Calculated properties

Within rev-vdW-DF2, the reaction Al(N(CH3)2)I2* → AlI2* + N(CH3)2* on Al/Cu-terminated θ-CuAl2(101) is found to have a stretched Al-N bond length in the TS geometry (bond breaking) of 3.11 Å, a magnitude of the TS imaginary frequency with the slab atoms held fixed of 161 cm⁻¹, a net atomic Bader charges summed over the adsorbate in the transition state of -0.40 e and a change in forward activation energy on including zero-point energy of -0.04 eV.